DFT results

Calculations on C1 Ge3 Si4(100) (I-42m, #121) (5.2 Å slab) with r2SCAN yield a surface energy of 1.38 J/m2.

With PBEsol, we obtain for Al2 As5 Ga1 In2(100) (C2, #5) (18.5 Å slab) an electron affinity of 3.83 eV.

With evGW0@r2SCAN, we obtain for Al1 As1 B3 N1 P2 (Pm, #6) a computed band gap of 0.99 eV.

With N12-SX, we obtain for the (010) surface of Ga2AlP2Sb (Cm) (8.0 Å film) an electron affinity of 3.75 eV.

With r2SCAN+rVV10, we obtain for an Al substitutional on vanadium (Al_V) (4-fold site) in O5 Sc2 V1 (I-4, #82) (1 out of 5) a net spin moment of the cell of 3 μB and a largest spin moment on one atom of 0.637 μB.

Calculations on As3 Ga1 In5 P3 (Pm, #6) with HSE06 yield a computed widest gap near the Fermi level of 0.792 eV and a computed gap between filled and empty levels of 0.792 eV.

Calculations on Cu3 O5 Sr2 (Cmmm, #65) with rev-vdW-DF2 yield a density of states within about 0.4 eV of the Fermi level of 0.276 states/eV per atom.

Calculations on Mo substituting for Hf in Hf2ZrTiN4 (R-3m) (1 in 8) with r2SCAN (remark: doubtful) yield a substitution energy of 3.07 eV.

With HSE06, we obtain for La1 Rh1 Sn3(100) (I4mm, #107) (7.1 Å slab) a work function of 4.11 eV.

With PBEsol, we obtain for a Zr substitutional on Hf (Zr_Hf) (11-fold site) in Ge1 Hf2 (P-62m, #189) (1 out of 18) a substitution energy of -0.26 eV.

With SOGGA, we obtain for Sc5 Sn1 Te5(100) (C2/m, #12) (18.4 Å slab) a work function of 3.89 eV.

With r2SCAN, we obtain for Ba2 C1 I2 N2(010) (C2/m, #12) (9.5 Å slab) an ionization energy of 4.94 eV.